crystal  symmetry  case  functional  remark  result  observed
MnCu₁₄Ge  P4/mmm, No. 123  -  hybrid DFT (HSE06)  -  density of states within about 0.4 eV of the Fermi energy 0.240 states/eV per atom; spin polarisation of the electronic states near the Fermi level 2.63 %; largest local magnetic moment (spin contribution) 4.400 μ_B  -
CaCu₃O₄  Pm3̄n, No. 223  -  DFT (PBEsol)  -  optical reflectivity at a wavelength of 589 nm 22.96 %; 589 nm refractive index 1.590; 589 nm extinction coefficient 1.244; 193 nm refractive index 1.508; 193 nm extinction coefficient 1.035  -
Ti₄Mn₂Rh₄Au₂Al₃Ga  Fmm2, No. 42  +3% uniaxial strain along [010]  DFT (r2SCAN)  -  distance from Al to its farthest first-shell neighbor 3.272 Å; avg. transverse strain εT -0.917 %  -
Al₄ZrGeS₁₀  Amm2, No. 38  -  SevenNet-0 (machine-learned potential)  -  volume 21 A^3/atom  -
Au3Pt4Si  P4/mmm  at 9 GPa  PET-OMAD-S (machine-learned potential)  -  volume 15 A^3/atom  -
Sn8Pb  I4/mmm  -  BLYP  doubtful  density of states within about 0.2 eV of the Fermi energy 0.503 states/eV per atom  -
HfTiZr₂O₂  P1, No. 1  -  DFT (LDA)  -  density of states within about 0.4 eV of the Fermi energy 0.401 states/eV per atom  -
ScRhSnAl4  P4/mmm  +0.5% biaxial strain in the (100) plane  DFT (PBEsol)  -  density of states within about 0.2 eV of the Fermi energy 0.345 states/eV per atom; energy relative to the unstrained structure 0.630 meV atom⁻¹; ⟨σ∥⟩ (tension positive) 1.102 GPa  -
PtRh3Cu2Al10  Amm2  on the lattice of Ag3PtCu2Al10  DFT (PBEsol)  -  density of states within about 0.4 eV of the Fermi energy 0.397 states/eV per atom  -
CoPt₄Ni₂Cu  P4mm, No. 99  -  DFT (r2SCAN)  -  lowest zone-centre optic mode frequency (negative when imaginary) 52.80 cm-1  -
Nb₂W₂S₇Se  P3m1, No. 156  -  GFN1-xTB (tight binding)  doubtful: it relaxed to a cell whose proportions differ from the given one's by over 8%  density of states within about 0.4 eV of the Fermi energy 0.558 states/eV per atom  -
BaSrW₂O₈  I4̄, No. 82  -  DFT (PBEsol)  doubtful  electron effective mass 1.94 m₀  -
Sc₂MnAgC  P4/mmm, No. 123  +1.5% shear strain between [001] and [110]  DFT (r2SCAN)  -  density of states within about 0.4 eV of the Fermi energy 0.478 states/eV per atom; largest local magnetic moment (spin contribution) 3.367 μ_B; energy relative to the unstrained structure 0.719 meV atom⁻¹; stress in shear 0.937 GPa  -
La₂STeH₂  P3̄m1, No. 164  -  DFT (PBEsol)  -  formation energy -1.5 eV atom⁻¹  -
Mn₂N  Pnnm, No. 58  +2% biaxial strain in the (001) plane, other dimensions held  MS0  -  density of states within about 0.2 eV of the Fermi energy 0.420 states/eV per atom; spin polarisation of the electronic states near the Fermi level 10.77 %; largest local magnetic moment (spin contribution) 2.546 μ_B; energy relative to the unstrained structure 8.577 meV atom⁻¹; ⟨σ∥⟩ (tension positive) 9.447 GPa  unstrained Mn2N (orthorhombic, Pbcn): ordered moment 1.6 μB (for Mn, 120 K)
Co₂N  Pnnm, No. 58  -  SevenNet-l3i5 (machine-learned potential)  -  Voigt–Reuss–Hill shear modulus 56.05 GPa; Young's modulus E in the Hill approximation 157.2 GPa; Hill-averaged Poisson ratio 0.403; speed of sound (longitudinal, polycrystalline) 6.582 km s⁻¹; speed of sound (shear waves, polycrystal) 2.658 km s⁻¹; θD from elastic constants 427.6 K  -